Crystal; Symmetry; System; lab value; Method; Result
TcVF7; P4/m; -; -; r2SCAN+U; formation energy -2.69 eV/atom
Ti3La2K2O10; I4/mmm; -; band gap 3.5 eV; HSE; theoretical band gap 3.57 eV
Ni3Ta; I4/mmm; -; -; GGA-PBE; "density 11.93 g/cm³; energy above competing phases 38 meV/atom; cohesive energy 5.93 eV/atom; states at Fermi level 0.50 per eV per atom"
Al2Si2O7; P-1; -; -; HSE; theoretical least direct gap 7.28 eV
AlFe8; R-3; -; -; r²SCAN; "density 7.36 g/cm³; energy above competing phases 1 meV/atom; cohesive energy 4.64 eV/atom; states at Fermi level 0.50 per eV per atom"
Zr2Pb3S3; P-6m2; no spin; -; r²SCAN; volume 24.3 Å³/atom
ZnSrCl4; I4_1/a; -; -; r²SCAN; magnetic moment 0.00 μB/atom
U5AlC3; R-3m; -; -; r²SCAN; formation energy -0.23 eV/atom